First-principles data

- paralaurionite (Pb(OH)Cl), S at the O position (S_O): r2SCAN+rVV10 with HSE06 band edges number of unpaired electrons per defect of charge +2 0.00, number of unpaired electrons per defect of charge +1 1, number of unpaired electrons per defect of charge 0 0.00, number of unpaired electrons per defect of charge -2 0.00